Calculated properties

| compound | system | method | remark | result |
|---|---|---|---|---|
| the gas-phase abstraction W((CH3)3CN)2(N(CH3)2)2 + CH3 → W(CH3C(CH2)(CH3)N)((CH3)3CN)(N(CH3)2)2 + CH4 | - | transition-state theory with Eckart tunneling on r²SCAN-D4//ωB97X-D3(BJ) | not checked against measurements | log10 of the rate constant in cm³ molecule⁻¹ s⁻¹ (100 °C, high-pressure limit) -17.7; log10 of the rate constant in cm³ molecule⁻¹ s⁻¹ (200 °C, high-pressure limit) -16.9; log10 of the rate constant in cm³ molecule⁻¹ s⁻¹ (300 °C, high-pressure limit) -16.3; log10 of the rate constant in cm³ molecule⁻¹ s⁻¹ (400 °C, high-pressure limit) -15.9 |
| gas-phase protolysis TaH3Cp2 + CH3SH → TaH2(CH3S)Cp2 + H2 | - | transition-state theory with Eckart tunneling on PBE0-D3(BJ)//ωB97X-D3(BJ) | the same calculation in ωB97M-V missed its lab check on rates | log10 of the rate constant in cm³ molecule⁻¹ s⁻¹ (100 °C, high-pressure limit) -30.7; log10 of the rate constant in cm³ molecule⁻¹ s⁻¹ (200 °C, high-pressure limit) -27.2; log10 of the rate constant in cm³ molecule⁻¹ s⁻¹ (300 °C, high-pressure limit) -24.9; log10 of the rate constant in cm³ molecule⁻¹ s⁻¹ (400 °C, high-pressure limit) -23.3 |
| gas-phase reaction SiI3CH3 + HI → SiI4 + CH4 | - | transition-state theory with Eckart tunneling on PBE0-D3(BJ)//ωB97X-D3(BJ) | the same calculation in ωB97M-V missed its lab check on rates | log10 of the rate constant in cm³ molecule⁻¹ s⁻¹ (100 °C, high-pressure limit) -41.3; log10 of the rate constant in cm³ molecule⁻¹ s⁻¹ (200 °C, high-pressure limit) -35.5; log10 of the rate constant in cm³ molecule⁻¹ s⁻¹ (300 °C, high-pressure limit) -31.7; log10 of the rate constant in cm³ molecule⁻¹ s⁻¹ (400 °C, high-pressure limit) -29.0 |
| the gas-phase abstraction Ir(Me-amd)(CO)2 + CH3 → Ir(CH3NC(CH2)NCH3)(CO)2 + CH4 | Me-amd: N,N'-dimethylacetamidinate | transition-state theory with Eckart tunneling on PBE0-D3(BJ)//ωB97X-D3(BJ) | not checked against measurements | log10 of the rate constant in cm³ molecule⁻¹ s⁻¹ (100 °C, high-pressure limit) -16.4; log10 of the rate constant in cm³ molecule⁻¹ s⁻¹ (200 °C, high-pressure limit) -15.9; log10 of the rate constant in cm³ molecule⁻¹ s⁻¹ (300 °C, high-pressure limit) -15.5; log10 of the rate constant in cm³ molecule⁻¹ s⁻¹ (400 °C, high-pressure limit) -15.1 |
| abstraction reaction SiF4 + SiCl3 → SiF3 + SiCl3F in the gas phase | - | transition-state theory with Eckart tunneling on CCSD(T)//ωB97X-D3(BJ) | this method's rates of abstraction were about tenfold off measurements | log10 of the rate constant in cm³ molecule⁻¹ s⁻¹ (100 °C, high-pressure limit) -34.5; log10 of the rate constant in cm³ molecule⁻¹ s⁻¹ (200 °C, high-pressure limit) -30.1; log10 of the rate constant in cm³ molecule⁻¹ s⁻¹ (300 °C, high-pressure limit) -27.3; log10 of the rate constant in cm³ molecule⁻¹ s⁻¹ (400 °C, high-pressure limit) -25.2 |
| gas-phase protolysis Pt(CH3)3Cp + N2H4 → Pt(NH2NH)(CH3)2Cp + CH4 | - | transition-state theory with Eckart tunneling on r²SCAN-D4//ωB97X-D3(BJ) | the same calculation in ωB97M-V missed its lab check on rates | log10 of the rate constant in cm³ molecule⁻¹ s⁻¹ (100 °C, high-pressure limit) -35.1; log10 of the rate constant in cm³ molecule⁻¹ s⁻¹ (200 °C, high-pressure limit) -31.1; log10 of the rate constant in cm³ molecule⁻¹ s⁻¹ (300 °C, high-pressure limit) -28.3; log10 of the rate constant in cm³ molecule⁻¹ s⁻¹ (400 °C, high-pressure limit) -26.2 |
| metathesis reaction W(CH3)3F3 + Al(CH3)3 → W(CH3)4F2 + Al(CH3)2F in the gas phase | - | transition-state theory with Eckart tunneling on PW6B95-D3(BJ)//ωB97X-D3(BJ) | not checked against measurements; overstated, as the saddle lies below the reactants | log10 of the rate constant in cm³ molecule⁻¹ s⁻¹ (100 °C, high-pressure limit) -9.9; log10 of the rate constant in cm³ molecule⁻¹ s⁻¹ (200 °C, high-pressure limit) -11.0; log10 of the rate constant in cm³ molecule⁻¹ s⁻¹ (300 °C, high-pressure limit) -11.9; log10 of the rate constant in cm³ molecule⁻¹ s⁻¹ (400 °C, high-pressure limit) -12.4 |
| the gas-phase protolysis Hf(CH3O)3(OH) + H2O → Hf(CH3O)2(OH)2 + CH3OH | - | transition-state theory with Eckart tunneling on PBE0-D3(BJ)//ωB97X-D3(BJ) | the same calculation in ωB97M-V missed its lab check on rates; overstated, as the saddle lies below the reactants | log10 of the rate constant in cm³ molecule⁻¹ s⁻¹ (100 °C, high-pressure limit) -12.2; log10 of the rate constant in cm³ molecule⁻¹ s⁻¹ (200 °C, high-pressure limit) -12.5; log10 of the rate constant in cm³ molecule⁻¹ s⁻¹ (300 °C, high-pressure limit) -12.7; log10 of the rate constant in cm³ molecule⁻¹ s⁻¹ (400 °C, high-pressure limit) -12.7 |
| homogeneous gas-phase step Ta(N(CH3)2)5 + H ⟶ H2 + Ta(CH3NCH2)(N(CH3)2)4 | - | transition-state theory with Eckart tunneling on PW6B95-D3(BJ)//ωB97X-D3(BJ) | not checked against measurements | log10 of the rate constant in cm³ molecule⁻¹ s⁻¹ (100 °C, high-pressure limit) -10.8; log10 of the rate constant in cm³ molecule⁻¹ s⁻¹ (200 °C, high-pressure limit) -10.7; log10 of the rate constant in cm³ molecule⁻¹ s⁻¹ (300 °C, high-pressure limit) -10.7; log10 of the rate constant in cm³ molecule⁻¹ s⁻¹ (400 °C, high-pressure limit) -10.6 |
| the gas-phase ligand exchange Si(CH3)4 + SiH3N(CH3)2 → Si(CH3)3(N(CH3)2) + SiH3CH3 | - | transition-state theory with Eckart tunneling on PW6B95-D3(BJ)//ωB97X-D3(BJ) | not checked against measurements | log10 of the rate constant in cm³ molecule⁻¹ s⁻¹ (100 °C, high-pressure limit) -45.8; log10 of the rate constant in cm³ molecule⁻¹ s⁻¹ (200 °C, high-pressure limit) -39.6; log10 of the rate constant in cm³ molecule⁻¹ s⁻¹ (300 °C, high-pressure limit) -35.5; log10 of the rate constant in cm³ molecule⁻¹ s⁻¹ (400 °C, high-pressure limit) -32.7 |
| the gas-phase ligand exchange Ti(CH3)Cl3 + Zn(C2H5)2 → Ti(C2H5)(CH3)Cl2 + Zn(C2H5)Cl | - | transition-state theory with Eckart tunneling on r²SCAN-D4//ωB97X-D3(BJ) | not checked against measurements; part of the path wasn't followed, so the barrier may be higher; overstated, as the saddle lies below the reactants | log10 of the rate constant in cm³ molecule⁻¹ s⁻¹ (100 °C, high-pressure limit) -16.8; log10 of the rate constant in cm³ molecule⁻¹ s⁻¹ (200 °C, high-pressure limit) -16.6; log10 of the rate constant in cm³ molecule⁻¹ s⁻¹ (300 °C, high-pressure limit) -16.5; log10 of the rate constant in cm³ molecule⁻¹ s⁻¹ (400 °C, high-pressure limit) -16.4 |
| gas-phase abstraction Rh(EtCp)(cod) + OH → Rh(cyclo[C(CHCH3)CHCHCHCH])(cod) + H2O | cod: 1,5-cyclooctadiene | transition-state theory with Eckart tunneling on PW6B95-D3(BJ)//ωB97X-D3(BJ) | not checked against measurements; overstated, as the saddle lies below the reactants | log10 of the rate constant in cm³ molecule⁻¹ s⁻¹ (100 °C, high-pressure limit) -9.4; log10 of the rate constant in cm³ molecule⁻¹ s⁻¹ (200 °C, high-pressure limit) -9.9; log10 of the rate constant in cm³ molecule⁻¹ s⁻¹ (300 °C, high-pressure limit) -10.3; log10 of the rate constant in cm³ molecule⁻¹ s⁻¹ (400 °C, high-pressure limit) -10.6 |
| the gas-phase ligand exchange AlH(CH3CH(CH3)O)(CH3) + SiH4 → AlH2(CH3CH(CH3)O) + SiH3CH3 | - | transition-state theory with Eckart tunneling on PW6B95-D3(BJ)//ωB97X-D3(BJ) | not checked against measurements | log10 of the rate constant in cm³ molecule⁻¹ s⁻¹ (100 °C, high-pressure limit) -28.6; log10 of the rate constant in cm³ molecule⁻¹ s⁻¹ (200 °C, high-pressure limit) -25.6; log10 of the rate constant in cm³ molecule⁻¹ s⁻¹ (300 °C, high-pressure limit) -23.5; log10 of the rate constant in cm³ molecule⁻¹ s⁻¹ (400 °C, high-pressure limit) -22.1 |
| gas-phase silylation reaction MoOF4 + SiH2Cl2 → MoO(SiHCl2)F3 + HF | - | transition-state theory with Eckart tunneling on ωB97M-V//ωB97X-D3(BJ) (ωB97X-V for some structures) | not checked against measurements | log10 of the rate constant in cm³ molecule⁻¹ s⁻¹ (100 °C, high-pressure limit) -41.9; log10 of the rate constant in cm³ molecule⁻¹ s⁻¹ (200 °C, high-pressure limit) -36.1; log10 of the rate constant in cm³ molecule⁻¹ s⁻¹ (300 °C, high-pressure limit) -32.2; log10 of the rate constant in cm³ molecule⁻¹ s⁻¹ (400 °C, high-pressure limit) -29.5 |
| gas-phase reaction Nb(CH3O)F4 + CH3OH → Nb(CH3O)2F3 + HF | - | transition-state theory with Eckart tunneling on r²SCAN-D4//ωB97X-D3(BJ) | the same calculation in ωB97M-V missed its lab check on rates; overstated, as the saddle lies below the reactants | log10 of the rate constant in cm³ molecule⁻¹ s⁻¹ (100 °C, high-pressure limit) -13.7; log10 of the rate constant in cm³ molecule⁻¹ s⁻¹ (200 °C, high-pressure limit) -13.9; log10 of the rate constant in cm³ molecule⁻¹ s⁻¹ (300 °C, high-pressure limit) -14.0; log10 of the rate constant in cm³ molecule⁻¹ s⁻¹ (400 °C, high-pressure limit) -14.0 |
| metathesis reaction HfH3(CH3O) + AlH3 → HfH4 + AlH2(CH3O) in the gas phase | - | transition-state theory with Eckart tunneling on PW6B95-D3(BJ)//ωB97X-D3(BJ) | not checked against measurements; in ωB97M-V at 300 °C it's limited by the products' separation, so only an upper bound; overstated, as the saddle lies below the reactants; the pair may be trapped as a complex | log10 of the rate constant in cm³ molecule⁻¹ s⁻¹ (100 °C, high-pressure limit) -21.8; log10 of the rate constant in cm³ molecule⁻¹ s⁻¹ (200 °C, high-pressure limit) -19.1; log10 of the rate constant in cm³ molecule⁻¹ s⁻¹ (300 °C, high-pressure limit) -17.3; log10 of the rate constant in cm³ molecule⁻¹ s⁻¹ (400 °C, high-pressure limit) -16.1 |
| gas-phase abstraction Pt(MeCp)(CH3)3 + NH2 → Pt(cyclo[C(CH2)CHCHCHCH])(CH3)3 + NH3 | - | transition-state theory with Eckart tunneling on PW6B95-D3(BJ)//ωB97X-D3(BJ) | not checked against measurements | log10 of the rate constant in cm³ molecule⁻¹ s⁻¹ (300 °C, high-pressure limit) -14.5 |
| gas-phase abstraction Cu(P(CH3)3)(acac) + Cl → Cu(P(CH2)(CH3)2)(acac) + HCl | acac: acetylacetonate | transition-state theory with Eckart tunneling on ωB97M-V//ωB97X-D3(BJ) | not checked against measurements; overstated, as the saddle lies below the reactants; the pair may be trapped as a complex | log10 of the rate constant in cm³ molecule⁻¹ s⁻¹ (100 °C, high-pressure limit) -9.7; log10 of the rate constant in cm³ molecule⁻¹ s⁻¹ (200 °C, high-pressure limit) -10.1; log10 of the rate constant in cm³ molecule⁻¹ s⁻¹ (300 °C, high-pressure limit) -10.5; log10 of the rate constant in cm³ molecule⁻¹ s⁻¹ (400 °C, high-pressure limit) -10.7 |
| gas-phase abstraction Rh(EtCp)(CO)2 + NH2 → Rh(cyclo[C(CH2CH2)CHCHCHCH])(CO)2 + NH3 | - | transition-state theory with Eckart tunneling on PBE0-D3(BJ)//ωB97X-D3(BJ) | not checked against measurements | log10 of the rate constant in cm³ molecule⁻¹ s⁻¹ (100 °C, high-pressure limit) -15.5; log10 of the rate constant in cm³ molecule⁻¹ s⁻¹ (200 °C, high-pressure limit) -15.2; log10 of the rate constant in cm³ molecule⁻¹ s⁻¹ (300 °C, high-pressure limit) -14.9; log10 of the rate constant in cm³ molecule⁻¹ s⁻¹ (400 °C, high-pressure limit) -14.7 |
| gas-phase reaction AlH(CH3)2 + H2O2 → AlH(CH3)(OOH) + CH4 | - | transition-state theory with Eckart tunneling on CCSD(T)//ωB97X-D3(BJ) | the same calculation in ωB97M-V missed its lab check on rates; overstated, as the saddle lies below the reactants | log10 of the rate constant in cm³ molecule⁻¹ s⁻¹ (100 °C, high-pressure limit) -14.3; log10 of the rate constant in cm³ molecule⁻¹ s⁻¹ (200 °C, high-pressure limit) -14.2; log10 of the rate constant in cm³ molecule⁻¹ s⁻¹ (300 °C, high-pressure limit) -14.1; log10 of the rate constant in cm³ molecule⁻¹ s⁻¹ (400 °C, high-pressure limit) -14.1 |
| gas-phase insertion pathway from NbF5 + GeH2 to Nb(GeH2F)F4 | - | transition-state theory with Eckart tunneling on PW6B95-D3(BJ)//ωB97X-D3(BJ) | the same calculation in ωB97M-V missed its lab check on rates; in ωB97M-V at 300 °C it's limited by collisions, so only an upper bound; overstated, as the saddle lies below the reactants; may be far slower at low pressure | log10 of the rate constant in cm³ molecule⁻¹ s⁻¹ (100 °C, high-pressure limit) -9.5; log10 of the rate constant in cm³ molecule⁻¹ s⁻¹ (200 °C, high-pressure limit) -9.5; log10 of the rate constant in cm³ molecule⁻¹ s⁻¹ (300 °C, high-pressure limit) -9.4; log10 of the rate constant in cm³ molecule⁻¹ s⁻¹ (400 °C, high-pressure limit) -9.4 |
| gas-phase reaction SiH(CH3)3 + HBr → SiBr(CH3)3 + H2 | - | transition-state theory with Eckart tunneling on PW6B95-D3(BJ)//ωB97X-D3(BJ) | the same calculation in ωB97M-V missed its lab check on rates | log10 of the rate constant in cm³ molecule⁻¹ s⁻¹ (100 °C, high-pressure limit) -28.9; log10 of the rate constant in cm³ molecule⁻¹ s⁻¹ (200 °C, high-pressure limit) -25.5; log10 of the rate constant in cm³ molecule⁻¹ s⁻¹ (300 °C, high-pressure limit) -23.3; log10 of the rate constant in cm³ molecule⁻¹ s⁻¹ (400 °C, high-pressure limit) -21.7 |
| gas-phase reaction MoOCl3 + N2H4 → MoO(NH2NH)Cl2 + HCl | - | transition-state theory with Eckart tunneling on PBE0-D3(BJ)//ωB97X-D3(BJ) | the same calculation in ωB97M-V missed its lab check on rates; overstated, as the saddle lies below the reactants | log10 of the rate constant in cm³ molecule⁻¹ s⁻¹ (100 °C, high-pressure limit) -10.7; log10 of the rate constant in cm³ molecule⁻¹ s⁻¹ (200 °C, high-pressure limit) -11.7; log10 of the rate constant in cm³ molecule⁻¹ s⁻¹ (300 °C, high-pressure limit) -12.3; log10 of the rate constant in cm³ molecule⁻¹ s⁻¹ (400 °C, high-pressure limit) -12.7 |
| the gas-phase ligand exchange Pt(MeCp)(CH3)3 + Al(C2H5)3 → Pt(C2H5)(MeCp)(CH3)2 + Al(C2H5)2(CH3) | - | transition-state theory with Eckart tunneling on PBE0-D3(BJ)//ωB97X-D3(BJ) | not checked against measurements; a lower saddle may exist | log10 of the rate constant in cm³ molecule⁻¹ s⁻¹ (100 °C, high-pressure limit) -27.0; log10 of the rate constant in cm³ molecule⁻¹ s⁻¹ (200 °C, high-pressure limit) -25.0; log10 of the rate constant in cm³ molecule⁻¹ s⁻¹ (300 °C, high-pressure limit) -23.6; log10 of the rate constant in cm³ molecule⁻¹ s⁻¹ (400 °C, high-pressure limit) -22.6 |
| the gas-phase ligand exchange Pt(acac)2 + BCl3 → Pt(acac)Cl + BCl2OC(CH3)(CHC(CH3)(O)) | acac: acetylacetonate | transition-state theory with Eckart tunneling on PBE0-D3(BJ)//ωB97X-D3(BJ) | not checked against measurements; the pair may be trapped as a complex | log10 of the rate constant in cm³ molecule⁻¹ s⁻¹ (100 °C, high-pressure limit) -19.7; log10 of the rate constant in cm³ molecule⁻¹ s⁻¹ (200 °C, high-pressure limit) -18.7; log10 of the rate constant in cm³ molecule⁻¹ s⁻¹ (300 °C, high-pressure limit) -18.0; log10 of the rate constant in cm³ molecule⁻¹ s⁻¹ (400 °C, high-pressure limit) -17.5 |
| the gas-phase abstraction Cu(P(CH3)3)(acac) + O → Cu(CH3C(O)CHC(CH2)O)(P(CH3)3) + OH | acac: acetylacetonate | transition-state theory with Eckart tunneling on ωB97M-V//ωB97X-D3(BJ) | not checked against measurements; overstated, as the saddle lies below the reactants; the pair may be trapped as a complex | log10 of the rate constant in cm³ molecule⁻¹ s⁻¹ (100 °C, high-pressure limit) -9.6; log10 of the rate constant in cm³ molecule⁻¹ s⁻¹ (200 °C, high-pressure limit) -10.2; log10 of the rate constant in cm³ molecule⁻¹ s⁻¹ (300 °C, high-pressure limit) -10.7; log10 of the rate constant in cm³ molecule⁻¹ s⁻¹ (400 °C, high-pressure limit) -11.0 |
| Ru(PF3)4 + CH4 → RuH(CH3)(PF3)4 (gas phase, oxidative addition) | - | transition-state theory with Eckart tunneling on PBE0-D3(BJ)//ωB97X-D3(BJ) | the same calculation in ωB97M-V missed its lab check on rates; may be far slower at low pressure | log10 of the rate constant in cm³ molecule⁻¹ s⁻¹ (100 °C, high-pressure limit) -15.9; log10 of the rate constant in cm³ molecule⁻¹ s⁻¹ (200 °C, high-pressure limit) -15.4; log10 of the rate constant in cm³ molecule⁻¹ s⁻¹ (300 °C, high-pressure limit) -15.0; log10 of the rate constant in cm³ molecule⁻¹ s⁻¹ (400 °C, high-pressure limit) -14.7 |
| PtCl2(CO) + SiHCl3 → PtH(SiCl3)Cl2(CO) (gas phase, oxidative addition) | - | transition-state theory with Eckart tunneling on r²SCAN-D4//ωB97X-D3(BJ) | the same calculation in ωB97M-V missed its lab check on rates; overstated, as the saddle lies below the reactants; may be far slower at low pressure; another path may be far faster | log10 of the rate constant in cm³ molecule⁻¹ s⁻¹ (100 °C, high-pressure limit) -11.7; log10 of the rate constant in cm³ molecule⁻¹ s⁻¹ (200 °C, high-pressure limit) -12.5; log10 of the rate constant in cm³ molecule⁻¹ s⁻¹ (300 °C, high-pressure limit) -13.1; log10 of the rate constant in cm³ molecule⁻¹ s⁻¹ (400 °C, high-pressure limit) -13.4 |
| gas-phase reaction Hf(N(CH3)2)4 + CH3 → Hf(CH3NCH2)(N(CH3)2)3 + CH4 | - | transition-state theory with Eckart tunneling on PBE0-D3(BJ)//ωB97X-D3(BJ) | not checked against measurements | log10 of the rate constant in cm³ molecule⁻¹ s⁻¹ (100 °C, high-pressure limit) -14.8; log10 of the rate constant in cm³ molecule⁻¹ s⁻¹ (200 °C, high-pressure limit) -14.4; log10 of the rate constant in cm³ molecule⁻¹ s⁻¹ (300 °C, high-pressure limit) -14.1; log10 of the rate constant in cm³ molecule⁻¹ s⁻¹ (400 °C, high-pressure limit) -13.8 |
| gas-phase reaction W(CH3)6 + HCl → W(CH3)5Cl + CH4 | - | transition-state theory with Eckart tunneling on r²SCAN-D4//ωB97X-D3(BJ) | the same calculation in ωB97M-V missed its lab check on rates | log10 of the rate constant in cm³ molecule⁻¹ s⁻¹ (100 °C, high-pressure limit) -17.9; log10 of the rate constant in cm³ molecule⁻¹ s⁻¹ (200 °C, high-pressure limit) -17.1; log10 of the rate constant in cm³ molecule⁻¹ s⁻¹ (300 °C, high-pressure limit) -16.5; log10 of the rate constant in cm³ molecule⁻¹ s⁻¹ (400 °C, high-pressure limit) -16.1 |
| RuCl2(CO)2 + N2H4 → Ru(NH2)2Cl2(CO)2 (gas phase, oxidative addition) | - | transition-state theory with Eckart tunneling on PBE0-D3(BJ)//ωB97X-D3(BJ) | the same calculation in ωB97M-V missed its lab check on rates; spin-contaminated; may be far slower at low pressure; the pair may be trapped as a complex | log10 of the rate constant in cm³ molecule⁻¹ s⁻¹ (100 °C, high-pressure limit) -20.5; log10 of the rate constant in cm³ molecule⁻¹ s⁻¹ (200 °C, high-pressure limit) -19.2; log10 of the rate constant in cm³ molecule⁻¹ s⁻¹ (300 °C, high-pressure limit) -18.3; log10 of the rate constant in cm³ molecule⁻¹ s⁻¹ (400 °C, high-pressure limit) -17.6 |
| gas-phase reaction SiH(CH3)3 + H2 → SiH2(CH3)2 + CH4 | - | transition-state theory with Eckart tunneling on ωB97M-V//ωB97X-D3(BJ) | this method missed its lab check on rates | log10 of the rate constant in cm³ molecule⁻¹ s⁻¹ (100 °C, high-pressure limit) -52.6; log10 of the rate constant in cm³ molecule⁻¹ s⁻¹ (200 °C, high-pressure limit) -44.3; log10 of the rate constant in cm³ molecule⁻¹ s⁻¹ (300 °C, high-pressure limit) -38.7; log10 of the rate constant in cm³ molecule⁻¹ s⁻¹ (400 °C, high-pressure limit) -34.7 |